Computed values

When an In atom (neighbours O at 2.06, 2.10, 2.18, 2.22 and 2.26 Å; nearest metal Zn at 3.11 Å; 4.61 Å from the defect) at an O vacancy (charge +1; the missing O was bonded to 3 In and 1 Zn; nearest metals Zn at 1.8 Å, In at 2.0 Å, In at 2.3 Å, In at 2.5 Å and Ga at 3.6 Å) in amorphous InGaZnO4 is calculated with HSE06 on r2SCAN geometries (remark: not checked against measurements; a learned potential made the glass; this method's Ga and In couplings were 30 to 70% too small in two measured radicals; the isotropic part lacks core polarization; this form is never the stable one in HSE06), the isotropic ¹¹⁵In HFCC is 143 MHz, the ¹¹⁵In hyperfine coupling tensor principal component (smallest in magnitude) is 140 MHz, the A_mid(¹¹⁵In) (hyperfine principal value of intermediate magnitude) is 140 MHz and the largest-magnitude principal value of the ¹¹⁵In hyperfine tensor is 149 MHz.
We ran DFT (r2SCAN) on an In atom (neighbours O at 2.06, 2.13, 2.16, 2.20, 2.30 and 2.32 Å; nearest metal Ga at 3.04 Å; 4.37 Å from the defect) at an O vacancy (charge +1; the missing O was bonded to 1 In and 2 Ga; nearest metals Ga at 1.7 Å, In at 2.1 Å, Ga at 2.4 Å, Ga at 2.7 Å and Ga at 3.5 Å) in amorphous In-Ga oxide (In:Ga = 3:1) (remark: not checked against measurements; a learned potential made the glass; this method's Ga and In couplings were 30 to 70% too small in two measured radicals; the isotropic part lacks core polarization; this form is never the stable one in HSE06) and found that its isotropic ¹¹⁵In HFCC is 82.5 MHz, its ¹¹⁵In hyperfine coupling tensor principal component (smallest in magnitude) is 81.6 MHz, its A_mid(¹¹⁵In) (hyperfine principal value of intermediate magnitude) is 82.1 MHz and its largest-magnitude principal value of the ¹¹⁵In hyperfine tensor is 83.7 MHz.
We ran DFT (r2SCAN) on an In atom (neighbours O at 2.02, 2.09 and 2.16 Å; nearest metal In at 3.21 Å; 1.88 Å from the defect) with the most spin in its sphere at an O vacancy (charge +1; the missing O was bonded to 3 In; nearest metals In at 1.9 Å, In at 2.1 Å, In at 2.3 Å, In at 3.4 Å and In at 3.4 Å) in amorphous In-Ga mixed oxide with a molar In-to-Ga ratio of 2:1 (remark: not checked against measurements; a learned potential made the glass; this method's Ga and In couplings were 30 to 70% too small in two measured radicals; the isotropic part lacks core polarization; this form is never the stable one in HSE06) and found that its isotropic ¹¹⁵In HFCC is 2916 MHz, its ¹¹⁵In hyperfine coupling tensor principal component (smallest in magnitude) is 2835 MHz, its A_mid(¹¹⁵In) (hyperfine principal value of intermediate magnitude) is 2839 MHz and its largest-magnitude principal value of the ¹¹⁵In hyperfine tensor is 3073 MHz.
We ran DFT (r2SCAN) on an In atom (neighbours O at 2.03, 2.03, 2.04 and 2.09 Å; nearest metal Zn at 2.91 Å; 4.6 Å from the defect) at an O vacancy (charge +1; the missing O was bonded to 2 Ga and 1 Zn; nearest metals Ga at 1.9 Å, Ga at 1.9 Å, Zn at 2.8 Å, Ga at 3.2 Å and Ga at 3.3 Å) in amorphous In-Ga-Zn oxide (In:Ga:Zn = 1:3:2) (remark: not checked against measurements; a learned potential made the glass; this method's Ga and In couplings were 30 to 70% too small in two measured radicals; the isotropic part lacks core polarization; this form is never the stable one in HSE06) and found that its isotropic ¹¹⁵In HFCC is 40.0 MHz, its ¹¹⁵In hyperfine coupling tensor principal component (smallest in magnitude) is 35.5 MHz, its A_mid(¹¹⁵In) (hyperfine principal value of intermediate magnitude) is 35.7 MHz and its largest-magnitude principal value of the ¹¹⁵In hyperfine tensor is 48.8 MHz.
We ran HSE06 on r2SCAN geometries on the metal with the most spin at an O vacancy (charge +1) in amorphous In-Zn mixed oxide with a molar In-to-Zn ratio of 2:1 (remark: not checked against measurements; a learned potential made the glass; this method's Ga and In couplings were 30 to 70% too small in two measured radicals; the isotropic part lacks core polarization; such forms are almost never the stable ones; most sites may ionize in a larger cell; some sites aren't minima in HSE06) and found that its isotropic ¹¹⁵In hyperfine coupling (mean over 11 sites where that is In) is 3660 MHz, its minimum ¹¹⁵In a_iso across the 11 sites where that metal is indium is 2163 MHz, its isotropic ¹¹⁵In HFCC (maximum over 11 sites with In as that atom) is 4516 MHz, its scatter (1σ) of the isotropic ¹¹⁵In hyperfine coupling (over 11 sites where that is In) is 841 MHz, its isotropic ¹¹⁵In hyperfine coupling (mean over the 4 sites where it's bonded to 3 O) is 4194 MHz and its isotropic ¹¹⁵In hyperfine coupling (mean over the 7 sites where it's bonded to 4 O) is 3355 MHz.
We ran LAK on r2SCAN geometries on an In atom (neighbours O at 2.05, 2.13, 2.17, 2.26 and 2.29 Å; nearest metal Zn at 3.09 Å; 4.66 Å from the defect) at an O vacancy (charge +1; the missing O was bonded to 3 In and 1 Ga; nearest metals In at 1.9 Å, In at 2.3 Å, In at 2.5 Å, Ga at 2.8 Å and In at 3.8 Å) in amorphous 3:2:1 indium-gallium-zinc oxide (remark: not checked against measurements; a learned potential made the glass; it may ionize in a larger cell; the isotropic part lacks core polarization; this form is never the stable one in HSE06) and found that its isotropic ¹¹⁵In HFCC is 235 MHz, its ¹¹⁵In hyperfine coupling tensor principal component (smallest in magnitude) is 231 MHz, its A_mid(¹¹⁵In) (hyperfine principal value of intermediate magnitude) is 232 MHz and its largest-magnitude principal value of the ¹¹⁵In hyperfine tensor is 242 MHz.
When an In atom (neighbours O at 2.04, 2.12, 2.17, 2.21 and 2.25 Å; nearest metal In at 3.13 Å; 3.01 Å from the defect) at an O vacancy holding one H (charge 0; as H on metal; the missing O was bonded to 3 In and 1 Ga; nearest metals In at 2.2 Å, Ga at 2.5 Å, In at 2.7 Å, In at 2.9 Å and Zn at 3.4 Å) in amorphous 5:1:6 indium-gallium-zinc oxide is calculated with DFT (r2SCAN) (remark: not checked against measurements; a learned potential made the glass; it may ionize in a larger cell; this method's Ga and In couplings were 30 to 70% too small in two measured radicals; the isotropic part lacks core polarization; this form is never the stable one in HSE06), the isotropic ¹¹⁵In HFCC is 97.0 MHz, the ¹¹⁵In hyperfine coupling tensor principal component (smallest in magnitude) is 94.0 MHz, the A_mid(¹¹⁵In) (hyperfine principal value of intermediate magnitude) is 94.0 MHz and the largest-magnitude principal value of the ¹¹⁵In hyperfine tensor is 104 MHz.
We ran HSE06 on r2SCAN geometries on an In atom (neighbours O at 2.10, 2.18, 2.18, 2.20, 2.29 and 2.39 Å; nearest metal In at 3.20 Å; 5.14 Å from the defect) at an O vacancy (charge +1; the missing O was bonded to 3 In and 1 Zn; nearest metals In at 1.9 Å, Zn at 2.2 Å, In at 2.3 Å, In at 2.4 Å and Ga at 3.3 Å) in amorphous 2:1:1 indium-gallium-zinc oxide (remark: not checked against measurements; a learned potential made the glass; this method's Ga and In couplings were 30 to 70% too small in two measured radicals; the isotropic part lacks core polarization; this form is never the stable one in HSE06) and found that its isotropic ¹¹⁵In HFCC is 51.0 MHz, its ¹¹⁵In hyperfine coupling tensor principal component (smallest in magnitude) is 50.3 MHz, its A_mid(¹¹⁵In) (hyperfine principal value of intermediate magnitude) is 50.4 MHz and its largest-magnitude principal value of the ¹¹⁵In hyperfine tensor is 52.2 MHz.
We ran DFT (r2SCAN) on an In atom (neighbours O at 2.06, 2.08, 2.09, 2.12 and 2.17 Å; nearest metal Ga at 3.13 Å; 4.52 Å from the defect) at an O vacancy (charge +1; the missing O was bonded to 3 Ga; nearest metals Ga at 1.7 Å, Ga at 2.7 Å, Ga at 2.7 Å, Ga at 3.2 Å and Ga at 3.3 Å) in amorphous In-Ga mixed oxide with a molar In-to-Ga ratio of 1:5 (remark: not checked against measurements; a learned potential made the glass; this method's Ga and In couplings were 30 to 70% too small in two measured radicals; the isotropic part lacks core polarization; this form is never the stable one in HSE06) and found that its isotropic ¹¹⁵In HFCC is 244 MHz, its ¹¹⁵In hyperfine coupling tensor principal component (smallest in magnitude) is 239 MHz, its A_mid(¹¹⁵In) (hyperfine principal value of intermediate magnitude) is 240 MHz and its largest-magnitude principal value of the ¹¹⁵In hyperfine tensor is 254 MHz.
When an In atom (neighbours O at 2.01, 2.12, 2.16, 2.16 and 2.21 Å; nearest metal In at 3.08 Å; 3.91 Å from the defect) at an O vacancy (charge +1; the missing O was bonded to 3 In and 1 Zn; nearest metals In at 2.2 Å, In at 2.3 Å, Zn at 2.6 Å, In at 2.6 Å and Ga at 3.3 Å) in amorphous In-Ga-Zn oxide (In:Ga:Zn = 4:1:1) is calculated with DFT (r2SCAN) (remark: not checked against measurements; a learned potential made the glass; it may ionize in a larger cell; this method's Ga and In couplings were 30 to 70% too small in two measured radicals; the isotropic part lacks core polarization; this form is never the stable one in HSE06), the isotropic ¹¹⁵In HFCC is 203 MHz, the ¹¹⁵In hyperfine coupling tensor principal component (smallest in magnitude) is 201 MHz, the A_mid(¹¹⁵In) (hyperfine principal value of intermediate magnitude) is 202 MHz and the largest-magnitude principal value of the ¹¹⁵In hyperfine tensor is 207 MHz.
We ran HSE06 on r2SCAN geometries on an In atom (neighbours O at 2.07, 2.10, 2.11, 2.21 and 2.41 Å; nearest metal Zn at 3.01 Å; 2.28 Å from the defect) at an O vacancy (charge +1; the missing O was bonded to 4 In; nearest metals In at 1.9 Å, In at 2.2 Å, In at 2.3 Å, In at 2.4 Å and Ga at 3.4 Å) in amorphous 3:1:2 indium-gallium-zinc oxide (remark: not checked against measurements; a learned potential made the glass; it may ionize in a larger cell; this method's Ga and In couplings were 30 to 70% too small in two measured radicals; the isotropic part lacks core polarization) and found that its isotropic ¹¹⁵In HFCC is 122 MHz, its ¹¹⁵In hyperfine coupling tensor principal component (smallest in magnitude) is 116 MHz, its A_mid(¹¹⁵In) (hyperfine principal value of intermediate magnitude) is 117 MHz and its largest-magnitude principal value of the ¹¹⁵In hyperfine tensor is 134 MHz.
We ran HSE06 on r2SCAN geometries on an In atom (neighbours O at 2.13, 2.15, 2.16, 2.19, 2.20 and 2.26 Å; nearest metal Zn at 2.90 Å; 5.13 Å from the defect) at an O vacancy holding one H (charge 0; as H on metal; the missing O was bonded to 1 In and 2 Ga; nearest metals In at 1.5 Å, Ga at 1.8 Å, Zn at 2.3 Å, Ga at 2.8 Å and Zn at 3.7 Å) in amorphous 1:2:1 indium-gallium-zinc oxide (remark: not checked against measurements; a learned potential made the glass; this method's Ga and In couplings were 30 to 70% too small in two measured radicals; the isotropic part lacks core polarization; this form is never the stable one in HSE06) and found that its isotropic ¹¹⁵In HFCC is 38.3 MHz, its ¹¹⁵In hyperfine coupling tensor principal component (smallest in magnitude) is 35.9 MHz, its A_mid(¹¹⁵In) (hyperfine principal value of intermediate magnitude) is 35.9 MHz and its largest-magnitude principal value of the ¹¹⁵In hyperfine tensor is 43.1 MHz.
When an In atom (neighbours O at 2.07, 2.12, 2.16, 2.27 and 2.30 Å; H at 2.06 Å; nearest metal Zn at 3.00 Å; 2.06 Å from the defect) at interstitial H (charge 0; as H on metal; nearest metals Zn at 1.7 Å, In at 2.1 Å, In at 2.5 Å, Zn at 2.9 Å and Zn at 3.0 Å) in amorphous In-Zn oxide (In:Zn = 1:2) is calculated with HSE06 on r2SCAN geometries (remark: a learned potential made the glass; the structure isn't a minimum in HSE06; this method's Ga and In couplings were 30 to 70% too small in two measured radicals; the isotropic part lacks core polarization; this form is never the stable one in HSE06), the isotropic ¹¹⁵In HFCC is -184 MHz, the ¹¹⁵In hyperfine coupling tensor principal component (smallest in magnitude) is -163 MHz, the A_mid(¹¹⁵In) (hyperfine principal value of intermediate magnitude) is -194 MHz and the largest-magnitude principal value of the ¹¹⁵In hyperfine tensor is -195 MHz.
When an In atom (neighbours O at 2.05, 2.08, 2.14, 2.15 and 2.44 Å; nearest metal In at 3.19 Å; 3.5 Å from the defect) at an O vacancy (charge +1; the missing O was bonded to 1 In and 2 Ga; nearest metals Ga at 1.7 Å, Ga at 2.0 Å, In at 2.3 Å, In at 3.5 Å and In at 3.5 Å) in amorphous In-Ga oxide (In:Ga = 1:1) is calculated with HSE06 on r2SCAN geometries (remark: not checked against measurements; a learned potential made the glass; this method's Ga and In couplings were 30 to 70% too small in two measured radicals; the isotropic part lacks core polarization; this form is never the stable one in HSE06), the isotropic ¹¹⁵In HFCC is 65.8 MHz, the ¹¹⁵In hyperfine coupling tensor principal component (smallest in magnitude) is 63.7 MHz, the A_mid(¹¹⁵In) (hyperfine principal value of intermediate magnitude) is 64.1 MHz and the largest-magnitude principal value of the ¹¹⁵In hyperfine tensor is 69.6 MHz.
We ran LAK on r2SCAN geometries on an In atom (neighbours O at 2.08, 2.16, 2.18, 2.19 and 2.33 Å; nearest metal Zn at 3.12 Å; 2.14 Å from the defect) at an O vacancy (charge +1; the missing O was bonded to 3 In; nearest metals In at 1.9 Å, In at 2.0 Å, In at 2.1 Å, In at 3.5 Å and In at 3.8 Å) in amorphous In-Zn mixed oxide with a molar In-to-Zn ratio of 5:1 (remark: not checked against measurements; a learned potential made the glass; it may ionize in a larger cell; the isotropic part lacks core polarization; this form is never the stable one in HSE06) and found that its isotropic ¹¹⁵In HFCC is 459 MHz, its ¹¹⁵In hyperfine coupling tensor principal component (smallest in magnitude) is 440 MHz, its A_mid(¹¹⁵In) (hyperfine principal value of intermediate magnitude) is 442 MHz and its largest-magnitude principal value of the ¹¹⁵In hyperfine tensor is 494 MHz.
We ran LAK on r2SCAN geometries on an In atom (neighbours O at 2.05, 2.14, 2.19 and 2.30 Å; nearest metal Zn at 3.01 Å; 2.12 Å from the defect) with the most spin in its sphere at an O vacancy (charge +1; the missing O was bonded to 4 In; nearest metals In at 2.1 Å, In at 2.2 Å, In at 2.5 Å, In at 2.6 Å and In at 3.6 Å) in amorphous 3:1:1 indium-gallium-zinc oxide (remark: not checked against measurements; a learned potential made the glass; the structure isn't a minimum in HSE06; the isotropic part lacks core polarization; this form is never the stable one in HSE06) and found that its isotropic ¹¹⁵In HFCC is 2077 MHz, its ¹¹⁵In hyperfine coupling tensor principal component (smallest in magnitude) is 1998 MHz, its A_mid(¹¹⁵In) (hyperfine principal value of intermediate magnitude) is 2000 MHz and its largest-magnitude principal value of the ¹¹⁵In hyperfine tensor is 2232 MHz.